Calculated properties

[hybrid DFT (HSE06)] B20 AlPt, Ge incorporated on the Al sublattice, substitution level 1/16: near-Fermi-level density of states (DOS, window half-width ≈ 0.4 eV) = 0.084 states/eV per atom
[hybrid DFT (HSE06)] monoclinic Al7Ti (space group P2/m), neutral Al-on-Ti antisite defect, calculated in a cell of 32 atoms: near-Fermi-level density of states (DOS, window half-width ≈ 0.4 eV) = 0.372 states/eV per atom
[hybrid DFT (HSE06)] orthorhombic AlTl2F5 (space group Cmcm), In incorporated on the Tl sublattice, substitution level 1/8: substitutional energy = 0.40 eV
[MACE-MPA-0 (machine-learned potential)] L12 Pt3Cr, Rh incorporated on the Cr sublattice, substitution level 1/8: substitutional energy = 1.29 eV
[DFT (r2SCAN)] tetragonal Ni5Fe4Mn (space group P4/m), (101) face, 8.9 Å thick layer: surface energy σ = 2.61 J m-2
[BLYP+D3] BaSr3Sb2O (space group I4mm), (100) surface, 7.4 Å film (remark: doubtful: it includes the strain energy of another functional's geometry): surface energy σ = 0.99 J m-2
[DFT-PBEsol] hexagonal CoCsF3 (space group P6_3/mmc), (11-20) face, 6.2 Å thick layer: near-Fermi-level density of states (DOS, window half-width ≈ 0.2 eV) = 0.977 states/eV per atom, spin polarization P close to the Fermi level = -100 %, largest on-site spin moment = 2.566 Bohr magnetons
[AM05] monoclinic Pt5Pd3Mo4 (space group C2) (remark: doubtful: it includes the strain energy of another functional's geometry): ΔEf = -0.31 eV per atom
[hybrid DFT (HSE06)] beta-Nb2C, B incorporated on the C sublattice (site 2 of 2), substitution level 1/9: near-Fermi-level density of states (DOS, window half-width ≈ 0.4 eV) = 0.380 states/eV per atom
[DFT-PBEsol] CrPO5 (space group Cc), neutral O vacancy (site 1 of 5), 28-atom cell: net spin magnetic moment per cell = 6 Bohr magnetons, largest on-site spin moment = 1.922 Bohr magnetons
[vdW-DF3-opt1] monoclinic Ga5P3Se3 (space group Pm), As incorporated on the Se sublattice (2-fold site), substitution level 1/9: theoretical largest energy gap near the Fermi level = 0.727 eV, theoretical energy of the lowest unoccupied state relative to the highest occupied state = 0.000 eV
[DFT (r2SCAN)] PdGa3Sn (space group P21/m): volume per atom = 18.6 A^3/atom
[GW (G0W0@PBE)] monoclinic ordered Sc0.375In0.375Ga0.25N (space group Cm): theoretical largest energy gap near the Fermi level = 1.768 eV, theoretical energy of the lowest unoccupied state relative to the highest occupied state = 1.768 eV
[HSEsol] tetragonal AlNi2Ti2 (space group P4/mbm), (101) face, 9.6 Å thick layer: near-Fermi-level density of states (DOS, window half-width ≈ 0.2 eV) = 0.450 states/eV per atom
[LDA (VWN)] rhombohedral Zn3Cu2Rh2 (space group R-3m), Ru incorporated on the Rh sublattice, dopant: Ru, 25%: near-Fermi-level density of states (DOS, window half-width ≈ 0.4 eV) = 0.618 states/eV per atom
[DFT-PBEsol] tetragonal BiPr2O2 (space group I4/mmm), (101) face, 7.6 Å thick layer: surface energy σ = 0.89 J m-2